- Al6 As4 Ga1 Sb3 (C2/m, no. 12): PBEsol mean distance from the Sb site to its 6 nearest neighbours 2.878 Å